First-principles data

Crystal	Symmetry	System	Theory	Remark	Net spin on the atom (in its Voronoi cell) [electrons]
monoclinic hafnia	P2_1/c, #14	Ba_Hf-Nb_Hf, charge 0, spin 1/2, about C1 symmetry, nucleus: Hf with 7 O at 1.97 to 2.46 Å, 2.26 Å from the atom with the most spin	r2SCAN on HSE06 geometries	this charge is never the stable one	-0.012